DFT results

C [Fd-3m], As on C's site next to interstitial C, charge 0, Cs symmetry, local vibrational mode: the 2nd highest of 4 found about its light atoms, mostly of atoms other than the defect's C / HSE06 at r2SCAN's lattice (remark: the defect's name may not fit its relaxed structure; the defect has a further local mode, which wasn't calculated) / harm. freq.: 1649 cm⁻¹
Ir [Fm-3m], interstitial O / r2SCAN meta-GGA (remark: not checked against measurements) / site energy of O relative to its most favourable site, E_f − E_f,min: 0.42 eV
gaseous GaCl3(NH3), name: amminetrichlorogallium / ωB97M-V//ωB97X-D3(BJ) / Ga 4s AO contribution to the excess-electron MO (fragmented anion): 36 % / Cl 3p AO contribution to the excess-electron MO (fragmented anion): 34 % / Ga 4p AO contribution to the excess-electron MO (fragmented anion): 22 % / excess-electron MO character beyond the occupied free-atom AO shells in the dissociated anion: 6 % / RMS orbital radius r_rms of the additional electron in the fragmented negative ion: 2.0 Å
bare Ru(0001) surface, reaction [C2H3O2]* + Ru(dmpd)2 → dmpd* + [C2H3O2]Ru(dmpd)* (Ru(dmpd)2 = bis(2,4-dimethylpentadienyl)ruthenium) at a full inhibitor layer of acetic acid (bound by AcOH → C2H3O2* + ½ H2; 7.6 per nm²), less one molecule per cell,, 1.57 nm² supercell, gas pressure 10 Pa / transition-state theory on rev-vdW-DF2//r2SCAN+rVV10 (remark: not checked against measurements; from a constrained structure, not a true saddle; with estimated vibrations) / log10 of the rate constant from the adsorbed state in s⁻¹ at 250 °C: -39.6
alpha-quartz SiO2 [#154], tin–oxygen defect pair (Sn_Si–O_i), charge 0, C1 symmetry, atom: the defect's O, with 1 O and 1 Sn as neighbours / r2SCAN meta-GGA / highest local vibrational mode (LVM) frequency with only this atom allowed to move: 642 cm⁻¹ / Einstein wavenumber along the intermediate principal axis (all other atoms fixed): 603 cm⁻¹ / single-atom vibrational frequency in the softest direction with all other atoms frozen: 149 cm⁻¹
HfO2 [P42/nmc], H on O's site / r2SCAN meta-GGA (remark: this charge state isn't settled) / H–Hf nearest-neighbour bond length for charge -5: 1.92 Å / displacement of H from the lattice site in charge state -5: 1.23 Å
V_O defect in the interface region of a-HfO2 on a-Al2O3, interface 2, depth 5.2 Å into a-HfO2, 4 hafnium neighbors / TASK (remark: one site in one model; a metastable level in HSE06; the same calculation in HSE06 missed its lab check) / (+1/0) charge transition level above the a-HfO2 VBM: 3.38 eV
reaction C2HCl3(g) + e⁻ → CCl2⁺(g) + CHCl(g) + 2e⁻, parent molecule: trichloroethylene / ωB97M-V//ωB97X-D3(BJ) (remark: a ground state's spin is unsure) / thermochemical threshold E_th(0 K): 14.86 eV
4H-SiC [P63mc], N on C's site next to interstitial H, on the quasi-cubic site of C, net spin 0 μB at charge +2 and 1 μB at charge +1 / HSE06 hybrid DFT (remark: a lower electronic state was found; it has rearranged away from the named sites; one charge is never the lowest (negative U); the pair isn't bound at some charges; such values missed their lab check) / Franck–Condon energy E_FC in final charge state +2, from the ground-state geometry of initial charge state +1: 2.66 eV
Al3Zr [#139], hydrogen displaced off-center from the aluminum lattice site, Al on 4c sites, Al3Zr prototype (D0_23) / r2SCAN + defect scattering theory (remark: not checked against measurements) / isotropic average of the dilute-limit defect resistivity per at.%: 13.3 μΩ cm per at.% / Δρ_0,a/c in the dilute limit: 7.81 μΩ cm per at.% / out-of-plane (c-axis) residual resistivity per at.%, dilute limit: 24.2 μΩ cm per at.%
InGaZnO4 in the amorphous state, Zn atom (bonded to 4 O; 3.84 Å from the defect) at an O vacancy holding one H (charge -1; as H on metal; the missing O was bonded to 1 Ga and 3 Zn; nearest metals Zn at 1.8 Å, Zn at 1.9 Å, Zn at 2.0 Å, Ga at 3.0 Å and In at 3.3 Å) / HSE06 on r2SCAN geometries (remark: such values missed their lab check; a learned potential made the glass; it may ionize in a larger cell; metals trap two of the electrons, and in HSE06 such forms are almost never as stable as charge +1) / electric quadrupole interaction constant C_Q(⁶⁷Zn): -16.3 MHz
V_O defect in the interface region of a-HfO2 on a-In2O3, site in the amorphous In2O3 film, 0.5 Å off interface 2, bonds to 1 hafnium and 2 indium / HSE06 hybrid DFT (remark: one site in one model) / spin-only total magnetic moment of the supercell, charge state 0: 0.00 μB / shortest In···In separation across the vacancy, charge state 0: 3.04 Å
additional silver atom in the amorphous TaN matrix, largest-void insertion with ionic relaxation, mean of the per-site values / RPBE on r2SCAN geometries (remark: the same calculation in r2SCAN missed its lab check; a learned potential made the glass; the glass settled further at some sites; single hops understate the barrier to diffusion) / activation energy of the lowest-barrier elementary jump: 2.62 eV / formation energy of the saddle-point configuration of the lowest-barrier hop, with μ_Ag = E(bulk Ag): 4.36 eV
amorphous In-Ga-Zn oxide (In:Ga:Zn = 10:1:1), O atom (bonded to 2 In and 1 Ga; 2.97 Å from the defect) at interstitial H (charge -1; as H on metal; nearest metals In at 1.9 Å, In at 2.3 Å, In at 2.9 Å, Ga at 3.1 Å and Ga at 3.4 Å) / r2SCAN meta-GGA (remark: not checked against measurements; a learned potential made the glass; usually not the lowest form at this charge; without the cell's charged background, about 0.2 eV higher per unit of positive charge; with the core hole its sign may differ) / initial-state oxygen 1s core-electron binding energy minus its mean value in the film without defects: 0.80 eV / ΔE_B(O 1s, initial state) with respect to the same site in the defect-free cell: -0.06 eV
breakdown of Mo(C6H6)(CO)3* into Mo(CO)3* and C6H6* on an Mo(110) surface carrying a preadsorbed O layer of 11.4 atoms per nm², slab area 1.75 × 10⁻¹⁴ cm² per cell / r2SCAN+rVV10//rev-vdW-DF2 (remark: the same calculation in rev-vdW-DF2 missed its lab check on clean surfaces' barriers; the layer has a lower arrangement that the search missed; the surface itself rearranges; the layer rearranges into a higher form than its reference, and a lower one may exist; only an estimate, as no saddle converged; the clean surface's cell may differ in width; the clean surface's value is doubtful) / change in apparent activation energy relative to the clean surface, both measured from the gas phase: 4.98 eV
amorphous 3:1:2 indium-gallium-zinc oxide, In atom (bonded to 6 O; 3.40 Å from the defect) at an O vacancy (charge 0; the missing O was bonded to 2 In and 1 Ga; nearest metals In at 1.5 Å, In at 1.6 Å, Ga at 2.9 Å, Ga at 3.1 Å and In at 3.4 Å) / LAK on r2SCAN geometries (remark: such values missed their lab check, which had only other elements; a learned potential made the glass; it may ionize in a larger cell; includes a lasting rearrangement of the glass) / ¹¹⁵In quadrupole coupling C_Q (eQV_zz/h): 225 MHz
amorphous In-Ga-Zn oxide (In:Ga:Zn = 1:1:4), Zn atom (bonded to 4 O; 3.50 Å from the defect) at an O vacancy holding two H (charge +2; as one H on metal and a hydroxyl; the missing O was bonded to 1 In and 3 Zn; nearest metals Zn at 1.9 Å, Zn at 2.0 Å, Zn at 2.4 Å, In at 2.6 Å and Ga at 3.1 Å) / r2SCAN meta-GGA (remark: not checked against measurements; a learned potential made the glass; without the cell's charged background, about 0.2 eV higher per unit of positive charge; with the core hole its sign may differ) / initial-state zinc 1s core-electron binding energy minus its mean value in the film without defects: 0.25 eV / ΔE_B(Zn 1s, initial state) with respect to the same site in the defect-free cell: 0.09 eV
monoclinic (P21/c) ZrO2 with La on 18.8% of the cation sites and compensating vacancies on 4.69% of the O sites, stress-free, one quasi-random Zr26La6O61 cell / GGA-PBEsol / average clamped static dielectric constant: 22.1 / lowest principal clamped static permittivity ε^S: 19.5 / intermediate principal component of the static permittivity tensor (clamped): 22.6 / greatest principal value of the static relative permittivity tensor at zero strain change: 24.3
F2 on the fluorinated β-Ga2O3(010) surface carrying 2.9 terminal and 8.7 bridging F atoms per nm², coverage 0.73 per nm², reacted: split into F (on O) and F (on Ga), 1 F-F bond opened / RPBE-D3//r2SCAN+rVV10 (remark: not checked against measurements; the surface is metastable, as it has a lower form; other products may be lower) / reactive adsorption energy relative to the gas-phase molecule (negative = exothermic): -0.92 eV
clean (100) surface of MgO, F atom (bonded to W; one of 2 alike) of intact adsorbed WF6, at a coverage of 0.71/nm² / r2SCAN on r2SCAN+rVV10 geometries (remark: a bond of the surface opens; less sure, as electrons probably drifted into a level that the hole pulls down) / Q_Bader of F (final state, incl. core-hole charge): 0.06 e / screening electrons gained by the adsorbate with the core hole (Bader count, which overstates charge transfer): 0.44
(Mg, Si)-codoped w-AlN with Mg on 8.33% and Si on 8.33% of cation sites, (0001) film, -2% epitaxial strain, one Al40Mg4Si4N48 SQS supercell, single-domain state / GGA-PBEsol (remark: the same calculation in r2SCAN+rVV10 missed its lab check) / substrate-clamped piezoelectric constant d33,f in the out-of-plane direction: 3.09 pm/V
SiH2(NHtBu)2 adsorbed on bare Co(0001), coverage 0.68 per nm², intact / r2SCAN+rVV10 (remark: this method missed its lab check; at best metastable, as a reacted form is lower in r2SCAN+rVV10) / electronic adsorption energy ΔE_ads, exothermic negative: -2.96 eV
gas-phase dissociation InMe(OSiH3) → InMe + SiH3O / CCSD(T)//ωB97X-D3(BJ) (remark: not checked against measurements) / D_0: 2.79 eV
substitutional N on the O site in amorphous Ga-Zn-O (Ga:Zn = 5:1), at an O position whose bonds measured 1.90 and 1.92 Å to Ga and 2.01 and 2.12 Å to Zn before the defect was created / DD-PBE0 (remark: a learned potential made the glass; not checked against measurements, and a related check on crystals missed; one site in one model) / reaction energy E_r for occupying the vacant O site from ½N2 (charge state going from 0 to -1, electron chemical potential at the CBM, negative if downhill): -1.36 eV / reaction energy E_r for occupying the vacant O site from ½N2 (charge state going from +2 to -1, electron chemical potential at the CBM, negative if downhill): -4.17 eV
polar orthorhombic ZrO2 (space group Pca2₁), ε_biax = -3%, (101) film, monodomain, axes: 1 long, 3 along P (P = 0 in fluorite) / r2SCAN meta-GGA (remark: not checked against measurements) / second-order elastic constant C11: 411 GPa / second-order elastic constant C22: 365 GPa / second-order elastic constant C33: 378 GPa / second-order elastic constant C23: 130 GPa / second-order elastic constant C13: 125 GPa / second-order elastic constant C12: 180 GPa
Ag(111) + 3.5 F nm⁻² (terrace), etch step *AgF + *F → AgF2(g) (the Ag is an adatom, and takes F from the terrace), periodic surface cell, 1.15 nm² in area / rev-vdW-DF2//r2SCAN+rVV10 (remark: not checked against measurements; the open-shell product is less sure) / ΔE_rxn (to separated products): 3.00 eV / reaction energy of the product desorption step: 3.15 eV / energy cost of releasing the gaseous product from its lowest adsorbed form found: 3.26 eV
amorphous 3:2:1 indium-gallium-zinc oxide, Ga atom (neighbours O at 1.84, 1.84 and 1.88 Å; nearest metal Ga at 3.03 Å; 1.98 Å from the defect) with the most spin in its sphere at an O vacancy (charge +1; the missing O was bonded to 2 In, 1 Ga and 1 Zn; nearest metals Ga at 2.0 Å, Zn at 2.5 Å, In at 2.7 Å, In at 3.1 Å and In at 3.6 Å) / LAK on r2SCAN geometries (remark: not checked against measurements; a learned potential made the glass; it may ionize in a larger cell; the isotropic part lacks core polarization; this form is never the stable one in HSE06) / isotropic component of the ⁶⁹Ga hyperfine coupling tensor: 2034 MHz / principal ⁶⁹Ga hyperfine coupling constant of smallest magnitude: 1969 MHz / ⁶⁹Ga HFC tensor principal value of intermediate magnitude: 1971 MHz / principal value of A(⁶⁹Ga) with the largest magnitude: 2163 MHz
Si(100)-(2×1), with one H on each dimer atom, etch step (*Si)2SiF2 → the surface without it + SiF2(g) (SiF2 leaving; once the site has reacted with 1 HF), 1.18 nm² cell / rev-vdW-DF2//r2SCAN+rVV10 (remark: r2SCAN+rVV10 missed its lab check on desorption) / ΔE_rxn (to separated products): 2.97 eV
Cl-covered fcc Cu(110), 3.7 Cl atoms nm⁻², random deposition followed by annealing, averaged over 2 independent structures, in-plane cell area 108 Å² / r2SCAN meta-GGA / average interfacial Cu-Cl bond length (added atoms to substrate): 2.25 Å
Al(C2H5)3F* dissociation into Al(C2H5)2F* and C2H5* on the Al/Rh-terminated RhAl(110) surface / harmonic transition-state theory on RPBE//rev-vdW-DF2 / log₁₀(k_−1/s⁻¹), reverse step, per site with θ = 1 for each reacting adsorbate, T = 300 °C: 3.9
polar orthorhombic HfO2 (space group 29) with cation-site Er at 6.25% and compensating O vacancies on 1.56% of the O sublattice, σ = 0, Hf30Er2O63 SQS (one configuration), monodomain, direction 1 = longest axis, direction 3 = +P defined from the fluorite structure / GGA-PBEsol (remark: not checked against measurements) / second-order elastic constant C44: 85 GPa / second-order elastic constant C55: 81 GPa / second-order elastic constant C66: 118 GPa
the gas-phase dissociative electron attachment e⁻ + ZnHBr → ZnBr + H⁻ / PBE0-D3(BJ)//ωB97X-D3(BJ) (remark: not checked against measurements) / thermochemical threshold E_th(0 K): 2.60 eV